DFT results

At the r2SCAN meta-GGA level, the (100) surface of YRhAu2 (I4/mmm) (4.0 Å film) shows a work function φ of 3.74 eV.
According to r2SCAN meta-GGA, Ga replacing Ge (Ga$_\text{Ge}$) in Zr$_{2}$TiGeO$_{8}$ (I$\bar{4}$) (on 1 of 4 sublattice sites) has a lattice parameter along the a axis of 4.933 Å, a c of 10.51 Å, an average nearest-neighbor distance at the 4-coordinate dopant site of 1.849 Å and a ΔV/V (per-atom volumes) of 0.413 %.
According to r2SCAN meta-GGA, SrAuGa2Sn (Imm2) has an atomic volume of 23.2 Å3/atom.
According to r2SCAN meta-GGA, neutral antisite Zr on the Ag sublattice (Zr$_\text{Ag}$) (site 1 of 2) in K$_{2}$Ag$_{2}$ZrS$_{4}$ (C2) (cell size N$_{atoms}$ = 36) has a cell spin magnetic moment of 0.999 μ_B and a largest local spin magnetic moment μ$_{spin}$ of 0.230 μ_B.
According to MACE-MPA-0 (machine-learned potential), the (010) face of Au$_{3}$GeSb (P$\bar{1}$) (film thickness 12.4 Å) (remark: doubtful) has a surface energy σ of 0.26 J/m^2.
At the GGA-PBEsol level, a (11$\bar{2}$0) slab of HgBiAs (roughly 8 Å in thickness, outermost Hg sites occupied by Zn) shows an electron affinity of 3.90 eV.
At the r2SCAN meta-GGA level, the (10$\bar{1}$1) face of AlB2-type yttrium diboride (film thickness 6.8 Å) shows a surface energy σ of 1.86 J/m^2.
At the HSE06+D3(BJ) level, a neutral vacant S site (Va$_\text{S}$) (site 4 of 8) in TaW$_{2}$MoS$_{8}$ (Cm) (pure-element reservoirs, 24-atom supercell) (remark: doubtful: it includes the strain energy of another functional's geometry) shows a formation energy of 3.86 eV.
At the GGA-PBEsol level, W4Ir3RhNi16 (P-43m) shows an atomic volume of 11.5 Å3/atom.
At the PET-OMat-S (machine-learned potential) level, MnRuIr$_{4}$ (P2/m) shows an isotropic aggregate V$_{S}$ of 3.056 km s⁻¹ and an elastic Debye temperature θ$_{D}$ of 416.1 K.
According to r2SCAN meta-GGA, Sc2SbBi (Pbcm) has a formation enthalpy of -1.00 eV/atom.
At the r2SCAN meta-GGA level, Zr$_{2}$Ni$_{2}$GaSb (I$\bar{4}$2d) shows a formation enthalpy of -0.80 eV/atom.
According to GAM, the (110) face of Co$_{2}$PdAl$_{3}$ (P4/mmm) (film thickness 4.0 Å) has a work function φ of 4.63 eV.
According to GGA-PBEsol, the trigonal Cs2ThI6 (10-10) surface (P-3m1, #164) (t_film = 7.2 Å) has a surface energy σ of 0.07 J/m^2.
According to GAM, the (11$\bar{2}$0) face of SrCoAsO$_{6}$ (P312) (film thickness 4.9 Å) has a largest local spin magnetic moment μ$_{spin}$ of 1.210 μ_B.
At the HSE06 hybrid DFT level, scheelite-type LuVO4 (I41/a) shows a lattice parameter along the a axis of 4.970 Å and a c of 11.05 Å.